Crystal  Symmetry  Case  Method  Result
slab of Pd₃Ni on Pt(111) with an interlayer of rhodium (strained by +2%)  -  -  Ours   (PBE)  d-band centre (ε_d) -1.99 eV
GaBe₂CuSe₄  No. 121  (110) face  HSE06, with the vacuum from r2SCAN+rVV10  ionization energy (HSE06) 5.88 eV; electron affinity χ of the lowest-energy surface calculated with HSE06 3.14 eV
Σ5(310) grain boundary in copper with segregated yttrium  -  -  Ours   (PBE)  interfacial separation energy 2.87 J/m²; solute segregation energy -2.04 eV per solute; segregation energy of the least strongly bound solute atom -2.04 eV; e_GB 1.37 Å
ZrRh₂Te₄  No. 12  -  r2SCAN+rVV10  ΔE_f -0.62 eV per atom